{"compound": "(101)-oriented alpha-cristobalite SiO2 with 4.9 Q3 Si-OH surface sites per nm²", "system": "band of the symmetric Ru-C stretch of CH bonded to two C and Ru (one mode per cell) at the reacting site before the step O-Ru(C5H5)* + H2O → O-Ru(OH)* + CpH (earlier: RuCp2 binds at O-H and loses Cp as CpH), lateral cell size 1.6 nm²", "method": "rev-vdW-DF2", "remark": "not checked against measurements; less sure, as it couples to atoms that were held", "infrared intensity (per cell, field normal to the surface) [km/mol]": 6.9}